Compound & Case & Theory & Remark & Result \\
\hline
zirconium replacing one aluminum atom in the outermost layer of the (110) surface of IrAl terminated by aluminum and iridium & - & r2SCAN+rVV10 on rescaled rev-vdW-DF2 geometries & the same calculation in rev-vdW-DF2 missed its lab check on pure metals & substitution energy (Zr taken from solid Zr, Al returned to solid Al) -0.39 eV; segregation energy (from the like site 4.4 Å deep, negative if this site is favored) -1.25 eV \\
amorphous HfO$_{2}$ bearing 6.7 OH groups per square nanometer & surface O atom (bonded to H and Hf, and to C of the adsorbate; donating an H bond to O; 0.3 Å below the adsorbate-free surface's top heavy atom) beside intact adsorbed acetone, adsorption density 0.84 nm⁻² & r2SCAN on r2SCAN+rVV10 geometries & one small patch, and a learned potential made the glass; a bond of the surface opens & Bader charge of O (ground state) -1.20 e; Bader charge of O (with the core hole, counting its charge) -0.80 e \\